[transition-state theory on HSE06-D3(BJ)//r²SCAN+rVV10] amorphous Si3N4 with surface densities of 4.3 NH2 and 4.3 NH per nm², reaction [C5H7O2]* + HfCp(NMe2)3 → NMe2* + [C5H7O2]Hf(C5H5)(NMe2)2 (HfCp(NMe2)3 = (cyclopentadienyl)tris(dimethylamido)hafnium) at a full inhibitor layer of acetylacetone (enol) (bound by Hacac + NH2* → C5H7O2* + NH3; 3.4 per nm²), less one molecule per cell,, cell footprint 1.16 nm², gas pressure set to 10 Pa (remark: not checked against measurements; from a constrained structure, not a true saddle; its edge-sharing tetrahedra may be unusually reactive; one patch of a glass that a learned potential made; the final products' energy is unknown; the slab has a lower form; with estimated vibrations): log10 of the net rate per site in s⁻¹, ignoring competing reactions (150 °C) = -49.0, log10 of the net rate per site in s⁻¹, ignoring competing reactions (250 °C) = -40.4, log10 of the net rate per site in s⁻¹, ignoring competing reactions (350 °C) = -34.6
[optB88-vdW//r²SCAN+rVV10] clean W(110), full inhibitor layer of CF3C2H4SH (bound by CF3C2H4SH → C3H4SF3* + ½ H2), 1.48 nm² supercell, coverage of 6.1 molecules/nm² (remark: r2SCAN+rVV10 missed its lab check on layers' densities and losses; its electronic state is in doubt): mean reaction energy per molecule = -2.32 eV, reaction energy of putting back the most weakly held molecule = -2.26 eV
[HSE06] 3C-silicon carbide in F-43m, defect pair of a missing C atom and a missing Si atom, 3C polytype, charge -1, spin 1/2, about Cs symmetry, nucleus: C with 4 Si at 1.88 to 1.91 Å, 2.94 Å from the atom with the most spin: isotropic ¹³C hyperfine coupling a = 15.4 MHz, axial ¹³C hyperfine coupling b (A∥ = a + 2b) = 3.36 MHz, net spin on the atom (in its Voronoi cell) = 0.031 electrons, net s spin on the atom (in its PAW sphere) = 0.003 electrons, net p spin on the atom (in its PAW sphere) = 0.017 electrons
[r²SCAN+rVV10] F-terminated Si(110) (one F per surface Si atom), etch step (*Si)SiF3 + HF(g) → *SiH + SiF4(g) (HF breaking the last Si-Si back bond; once the site has reacted with 2 F2), 1.25 nm² surface cell (remark: may include the relief of strain in an etched pit): change in the cell's outward dipole (after the step, with any gaseous product gone, from the surface before the step) = 0.05 e Å
[r2SCAN] IGZO in P2/m, N-on-O substitution, cations ordered, O site, first shell of 2 Ga + 2 Zn with mean distance 1.99 Å, m_tot = 2 μB at q = +1 and 1 μB at q = 0, metastable (not lowest-energy) state at q = 0 (remark: one charge is never the lowest (negative U); this method missed its lab check): transition level above valence band (+1/0) = 0.16 eV, transition level below conduction band (+1/0) = 1.63 eV
[PBEsol] niobium nitride in Fm-3m, under uniaxial tension along [111], all other stress components relaxed (remark: in r2SCAN the structure is unstable, or nearly so, even before it's strained): true tensile stress (at 27.5% tensile strain) = 64.9 GPa, true tensile stress (at 30% tensile strain) = 71.6 GPa, true tensile stress (at 32.5% tensile strain) = 78.0 GPa, true tensile stress (at 35% tensile strain) = 84.0 GPa, true tensile stress (at 37.5% tensile strain) = 89.3 GPa, true tensile stress (at 40% tensile strain) = 93.8 GPa
[PBEsol on rescaled r²SCAN geometries] rhodium aluminide in Pm-3m, N at an interstitial site, in equilibrium with NH3 and H2 at 1 bar each, compound phases excluded (remark: not checked against measurements): log10 of the solubility in N atoms per host atom (100 °C) = -46.6, log10 of the solubility in N atoms per host atom (400 °C) = -25.1, log10 of the solubility in N atoms per host atom (800 °C) = -14.9
[ωB97M-V without VV10//ωB97X-D3(BJ)] gaseous CoF4, name: cobalt tetrafluoride (remark: not checked against measurements): mean static electronic polarizability = 5.80 Å³
[r²SCAN+rVV10] amorphous SiO2 with 4.1 OH/nm², reaction Ru(dmbd)(CO)3 → Ru(dmbd)(CO)2* + CO (Ru(dmbd)(CO)3 = tricarbonyl(2,3-dimethylbutadiene)ruthenium) at a full inhibitor layer of acetic acid (bound by AcOH + OH* → C2H3O2* + H2O; 3.4 per nm²), less one molecule per cell,, 1.45 nm² supercell (remark: one patch of a glass that a learned potential made; the slab has a lower form): reacting Ru-O distance at the transition state = 2.80 Å, reacting Ru-C distance at the transition state = 3.01 Å
[PW6B95-D3(BJ)//ωB97X-D3(BJ)] the gas-phase protolysis TaCl5 + (CH3)2NNH2 → Ta(CH3N(CH3)NH)Cl4 + HCl (remark: the same calculation in ωB97M-V missed its lab check on activation energies): activation enthalpy at 298 K (from separated reactants, singlet path) = -8.3 kJ/mol
[ωB97M(2)//PBE0-D3(BJ)] gas-phase reaction Ru(PhEt)(cod) → Ru(PhEt) + cod, PhEt: ethylbenzene, cod: 1,5-cyclooctadiene (remark: not checked against measurements; far from the other functionals): bond dissociation enthalpy at 298 K = 414.8 kJ/mol
[r2SCAN] F at the coincidence interface of Mo(110) with N-terminated TiN(111), most stable interstitial site, one solute atom per 0.98 nm², matched at 14:13 surface cells, rotated by 0.8°, TiN strained by 0.2% and -2.7% (remark: not checked against measurements; an idealized interface, with no sites tried inside the TiN): segregation energy from a substitutional site in bulk Mo (negative if bound) = -1.87 eV